## RbKPdBr4 [Pmmm], neutral potassium on the rubidium site, pure-element reservoirs, 28-atom supercell
HSE06 hybrid DFT results
remark: doubtful: it includes the strain energy of another functional's geometry
defect formation enthalpy ΔH_f: 0.0 eV

## K2IrO4 [C2/m], neutral oxygen monovacancy (next to 1 Ir), pure-element reservoirs, 28-atom supercell
r2SCAN+D3(BJ)-ATM results
remark: doubtful: it includes the strain energy of another functional's geometry
defect formation enthalpy ΔH_f: 1.7 eV

## CdI2, neutral iodine monovacancy in a sheet, supercell size: 36 atoms, chemical potential limit: I-rich
r2SCAN meta-GGA results
defect formation enthalpy ΔH_f: 3.0 eV

## RuCoAl [F-43m], neutral ruthenium monovacancy, pure-element reservoirs, 24-atom supercell
HSE06 hybrid DFT results
remark: doubtful: it includes the strain energy of another functional's geometry
defect formation enthalpy ΔH_f: 2.1 eV